| compound | symmetry | case | functional | remark | result | experiment |
|---|---|---|---|---|---|---|
| Mg3Sb2 (10-11) [P-3m1] deposited on La2O3 (0001) [P-3m1], coincidence cell 2 | - | - | r2SCAN+rVV10 | - | ideal work of separation 0.878 J m-2; shortest nearest-neighbour distance across the interface 1.96 Å; interface dipole potential 0.597 eV | - |
| Ag (111) [Fm-3m] deposited on CaWO4 (101) [I41/a] | - | - | r2SCAN+rVV10 | this method failed a lab check: work of separation | ideal work of separation 0.571 J m-2 | - |
| K (100) [Im-3m] deposited on ZrSi2 (010) [Cmcm] | - | - | r2SCAN+rVV10 | - | shortest nearest-neighbour distance across the interface 3.30 Å | - |
| InAs/AlAsSb (Sb fraction 0.875) heterostructure, pseudomorphic on InAs(001) | - | - | HSE06+SOC | - | conduction band offset ΔEc (positive if lower in InAs) 1.35 eV; valence band offset ΔEv (positive if lower in AlAs0.125Sb0.875) -0.157 eV; calculated band gap of InAs 0.300 eV; calculated band gap of AlAs0.125Sb0.875 1.50 eV | - |
| Fm-3m RbBr(100) on Pnma ScAlO3(100) | - | - | r2SCAN+rVV10 with HSE06 band edges | - | valence band offset ΔEv (positive if lower in ScAlO3) -0.268 eV; conduction band offset ΔEc (positive if lower in ScAlO3) -1.44 eV | - |
| In0.5Al0.1875Ga0.3125As/InAlAs (In fraction 0.625) heterostructure, pseudomorphic on InP(001) | - | - | HSE06+SOC | - | conduction band offset ΔEc (positive if lower in In0.5Al0.1875Ga0.3125As) 0.157 eV; valence band offset ΔEv (positive if lower in In0.625Al0.375As) 0.0611 eV; calculated band gap of In0.5Al0.1875Ga0.3125As 0.931 eV; calculated band gap of In0.625Al0.375As 1.15 eV | - |
| rocksalt InTe | - | (111) face | r2SCAN+rVV10 | - | work function 4.12 eV | - |
| ordered CuGa0.5Al0.5O2 | P2/m | - | DD-RSH-CAM with spin-orbit coupling | - | calculated bandgap difference (lowest direct − fundamental, DD-RSH-CAM) 0.13 eV | - |
| CsGe9K2Rb | I4mm | - | r2SCANh | - | volume 32.9 Å^3/atom | - |
| Fe (110) [Im-3m] deposited on LaGaO3 (100) [Pnma] | - | - | r2SCAN+rVV10 | this method failed a lab check: work of separation | ideal work of separation 2.07 J m-2 | - |
| Hf5AlSn3 | P63/mcm | - | r2SCAN | - | mass density 11.34 g/cm³; E_coh 5.48 eV per atom; density of states at the Fermi level 0.545 per eV per atom | - |
| AlAs (110) [F-43m]/CuGaSe2 (110) [I-42d] heterojunction | - | - | r2SCAN+rVV10 with HSE06 band edges | - | valence band offset ΔEv (positive if lower in CuGaSe2) -0.118 eV; conduction band offset ΔEc (positive if lower in CuGaSe2) 0.498 eV | - |
| TiIr3 (100) [Pm-3m] deposited on GaN (11-20) [P63mc] | - | - | r2SCAN+rVV10 | - | shortest nearest-neighbour distance across the interface 1.92 Å; interface dipole potential 0.341 eV | - |
| Si (001) with an ErSi overlayer | - | - | r2SCAN with HSE06 band edges | 4f levels left out | electron injection barrier 0.427 eV; hole injection barrier 0.692 eV | ErSi on Si: Schottky barrier for electrons = 0.28 eV (film, to inversion layer on p-type Si), Schottky barrier for holes = 0.84 eV (p-type substrate) |
| AlC5Hf4Ta2 | P63/mmc | - | r2SCAN | - | volume 13.2 Å^3/atom | - |
| BeTe (110) [F-43m]/CdS (11-20) [P63mc] heterojunction | - | - | r2SCAN+rVV10 with HSE06 band edges | - | valence band offset ΔEv (positive if lower in CdS) 1.11 eV; conduction band offset ΔEc (positive if lower in CdS) 1.30 eV | - |
| α-In2Se3 monolayer (tetrahedral In down) contacted by Mo (110) | - | - | r2SCAN+rVV10 | the sheet didn't stay whole | unrelaxed interfacial cleavage energy 5.14 J m-2; sheet-to-surface distance 1.94 Å; work function Φ of the contact 4.68 eV; vacuum-level shift ΔE_vac upon sheet adsorption 0.930 eV | - |
| GaN channel with an a-Si0.8Ti0.2O2 dielectric | - | - | dielectric-dependent PBE0 | a learned potential made the glass | calculated Eg (insulator) 7.76 eV | - |
| SrTiO3 (100) [Pm-3m] deposited on AuI (001) [P42/ncm] | - | - | r2SCAN+rVV10 | - | ideal work of separation 0.352 J m-2; shortest nearest-neighbour distance across the interface 3.01 Å; interface dipole potential -0.755 eV | - |
| P-6m2 NbN(10-10) on Pm-3m SrTiO3(100) | - | - | r2SCAN+rVV10 | this method failed a lab check: work of separation | ideal work of separation 0.849 J m-2 | - |
| CaO (100) [Fm-3m]/GaN (11-20) [P63mc] heterojunction | - | - | r2SCAN+rVV10 with HSE06 band edges | - | valence band offset ΔEv (positive if lower in GaN) -0.672 eV; conduction band offset ΔEc (positive if lower in GaN) 1.44 eV | the interface of GaN with CaO: valence band offset = 1 eV (GaN's edge is the higher, film, XPS), conduction band offset = 2.5 eV (CaO's edge is the higher, film, XPS) |
| Sb(0001) on ZrO2(100) (polar orthorhombic hafnia structure) | - | - | r2SCAN+rVV10 | this method failed a lab check: a work of adhesion's change between two substrates | ideal work of separation 0.370 J m-2; metal–substrate work of adhesion Wa (not exceeding 2σ_metal) 0.369 J m-2; contact angle 76.8 degrees | - |
| La (111) in contact with SrF2 (111) (fluorite structure) | - | - | r2SCAN+rVV10 | this method failed a lab check: a work of adhesion's change between two substrates | ideal work of separation 0.630 J m-2; metal–substrate work of adhesion Wa (not exceeding 2σ_metal) 0.629 J m-2; contact angle 105 degrees | - |
| R3m NiS(11-20) on Fm-3m Li2Te(110), fit 2 | - | - | r2SCAN+rVV10 with HSE06 band edges | this method failed a lab check: a barrier's change between two metals on one substrate | electron injection barrier 1.90 eV; hole injection barrier 1.02 eV | - |